Computed values

Within PBE, a sheet of ordered As2Se1.5S1.5 (-1% uniaxial strain along the shortest lattice vector) is found to have a strain energy per atom of 0.239 meV atom⁻¹ and a uniaxial membrane stress (negative in compression) of -0.049 N/m.
ordered Sn0.5Si0.5O2 (Cmmm) ((001)-plane biaxial strain: +3%, cell clamped out of plane) was studied in PBE+D3, where its strain energy per atom equals 24.04 meV atom⁻¹ and its average of the two in-plane principal stresses (tension taken as positive) equals 11.51 GPa.
Pb2SSe (P4/nmm) (-1.5% biaxial strain in the (001) plane) was studied in PET-MAD-S 1.6 (machine-learned potential), where its strain energy per atom equals 5.592 meV atom⁻¹ and its average of the two in-plane principal stresses (tension taken as positive) equals -2.209 GPa.
Within WC, ordered Mg0.5Zn0.5O (P4/mmm) ((001)-plane biaxial strain: +1.5%, cell clamped out of plane) is found to have a strain energy per atom of 3.960 meV atom⁻¹ and an average of the two in-plane principal stresses (tension taken as positive) of 5.279 GPa.
Within rigid-ion Morse (force field), BaSiO3 (Amm2) ((001)-plane biaxial strain: +2%, cell clamped out of plane) is found to have a strain energy per atom of 8.614 meV atom⁻¹ and an average of the two in-plane principal stresses (tension taken as positive) of 4.906 GPa.
Zn5MgO6 (R3) ((0001) biaxial strain, ε = -1%) was studied in MACE-MPA-0 (machine-learned potential), where its strain energy per atom equals 1.670 meV atom⁻¹ and its average of the two in-plane principal stresses (tension taken as positive) equals -2.186 GPa.
hcp Cd (P63/mmc) (+1% biaxial strain in the (0001) plane) was studied in MACE-MPA-0 (machine-learned potential), where its strain energy per atom equals 0.758 meV atom⁻¹ and its average of the two in-plane principal stresses (tension taken as positive) equals 0.438 GPa.
Within MACE-MPA-0 (machine-learned potential), PbSbAsO6 (P-31c) (+2.4% biaxial strain in the (0001) plane, other dimensions held) is found to have a strain energy per atom of 16.01 meV atom⁻¹ and an average of the two in-plane principal stresses (tension taken as positive) of 7.173 GPa.
Within PET-MAD-S 1.6 (machine-learned potential), Cu4Zr3Ge2 (P-62m) (+2% [1-100] uniaxial strain) is found to have a strain energy per atom of 2.650 meV atom⁻¹ and a stress along the uniaxial loading direction (positive for tension) of 2.714 GPa.
Within MACE-MPA-0 (machine-learned potential), SnGeSi10 (Cm) (-2% biaxial strain in the (100) plane) is found to have a strain energy per atom of 9.789 meV atom⁻¹ and an average of the two in-plane principal stresses (tension taken as positive) of -3.635 GPa.
Within SevenNet-0 (machine-learned potential), Mg2SrCO (P3m1) ((10-10) biaxial strain, ε = -2.4%) is found to have a strain energy per atom of 6.028 meV atom⁻¹ and an average of the two in-plane principal stresses (tension taken as positive) of -2.617 GPa.
Pb2RbPBr2 (P-6m2) ((0001) biaxial strain, ε = -1%) was studied in PBE, where its strain energy per atom equals 1.072 meV atom⁻¹ and its average of the two in-plane principal stresses (tension taken as positive) equals -0.490 GPa.
NiPtCoFe (Pmmm) (+3% shear deformation between [010] and [100]) was studied in EAM (force field), where its strain energy per atom equals 3.042 meV atom⁻¹ and its τ equals 2.781 GPa.
Within PET-OMAD-S (machine-learned potential), LaBa2SbO6 (R-3) (+1.5% shear deformation between [1-100] and [11-20]) is found to have a strain energy per atom of 0.496 meV atom⁻¹ and a τ of 0.648 GPa.
TiNbSe3Te (P3m1) ((0001) biaxial strain, ε = -0.75%) was studied in r2SCAN+rVV10, where its strain energy per atom equals 1.622 meV atom⁻¹ and its average of the two in-plane principal stresses (tension taken as positive) equals -1.318 GPa.
Sn2Si4CGe5 (P1) (+1.5% shear strain between [001] and [010]) was studied in PET-OMAD-S (machine-learned potential), where its strain energy per atom equals 0.690 meV atom⁻¹ and its τ equals 0.664 GPa.
Within EAM (force field), NiPtCo2Fe2 (P4mm) ((001) biaxial strain, ε = +1.2%) is found to have a strain energy per atom of 1.684 meV atom⁻¹ and an average of the two in-plane principal stresses (tension taken as positive) of 1.965 GPa.
Hf2CN (Pm) (+1.2% shear deformation between [001] and [100]) was studied in CHGNet 0.3.0 (machine-learned potential), where its strain energy per atom equals 0.371 meV atom⁻¹ and its τ equals 0.840 GPa.
ordered Sn0.75Si0.25O2 (Cmmm) ((100) biaxial strain, ε = +3%) was studied in MACE-MPA-0 (machine-learned potential), where its strain energy per atom equals 26.69 meV atom⁻¹ and its average of the two in-plane principal stresses (tension taken as positive) equals 11.98 GPa.
layered perovskite TiLaKO4 ((001)-plane biaxial strain: +1.6%, cell clamped out of plane) was studied in PBEsol, where its strain energy per atom equals 4.817 meV atom⁻¹ and its average of the two in-plane principal stresses (tension taken as positive) equals 3.615 GPa.
InMo6S8 Chevrel phase ((0001)-plane biaxial strain: -2.25%, cell clamped out of plane) was studied in r2SCAN, where its strain energy per atom equals 9.234 meV atom⁻¹ and its average of the two in-plane principal stresses (tension taken as positive) equals -3.831 GPa.
Within LDA, SiO2 (P6222) (-1.5% uniaxial strain along [0001]) is found to have a strain energy per atom of 0.811 meV atom⁻¹ and a stress along the uniaxial loading direction (positive for tension) of -1.221 GPa.
β-MoSi2 (P6222) (+2.4% uniaxial strain along [1-100], other dimensions held) was studied in PET-OMAD-S (machine-learned potential), where its strain energy per atom equals 8.579 meV atom⁻¹ and its stress along the uniaxial loading direction (positive for tension) equals 8.318 GPa.
Within PBE, a sheet of PtSnS4 (in-plane ε_xx = ε_yy = +1.2%) is found to have a strain energy per atom of 3.379 meV atom⁻¹ and an avg. in-plane σ_2D (tension > 0) of 1.135 N/m.
Within PET-OMat-S (machine-learned potential), β-Ga2O3 (C2/m) (+2.25% shear strain between [001] and [010]) is found to have a strain energy per atom of 0.737 meV atom⁻¹ and a τ of 0.922 GPa.
Within PBE, HfCaRb2Se4 (C2/m) (+1.2% [100] uniaxial strain) is found to have a strain energy per atom of 0.650 meV atom⁻¹ and a stress along the uniaxial loading direction (positive for tension) of 0.636 GPa.
Within SevenNet-l3i5 (machine-learned potential), CrNbHfN3 (P3m1) (-1% [0001] uniaxial strain) is found to have a strain energy per atom of 0.325 meV atom⁻¹ and a stress along the uniaxial loading direction (positive for tension) of -0.996 GPa.
Within PBE, NbTa2SbO10 (Pm) (+1% [100] uniaxial strain) is found to have a strain energy per atom of 1.326 meV atom⁻¹ and a stress along the uniaxial loading direction (positive for tension) of 3.206 GPa.
InGaAlN3 (P3m1) (+1.5% biaxial strain in the (0001) plane) was studied in PET-OMat-S (machine-learned potential), where its strain energy per atom equals 5.601 meV atom⁻¹ and its average of the two in-plane principal stresses (tension taken as positive) equals 4.520 GPa.
Ga5In2As7 (P1) ((100) biaxial strain, ε = +2.4%) was studied in r2SCAN, where its strain energy per atom equals 11.47 meV atom⁻¹ and its average of the two in-plane principal stresses (tension taken as positive) equals 3.095 GPa.
TiN ((001)-plane biaxial strain: +3%, cell clamped out of plane) was studied in GFN1-xTB (tight binding), where its strain energy per atom equals 28.40 meV atom⁻¹ and its average of the two in-plane principal stresses (tension taken as positive) equals 13.62 GPa.
MoSeS (C2/m) ((100) biaxial strain, ε = -1%) was studied in SevenNet-0+D3(BJ) (machine-learned potential), where its strain energy per atom equals 2.752 meV atom⁻¹ and its average of the two in-plane principal stresses (tension taken as positive) equals -2.396 GPa.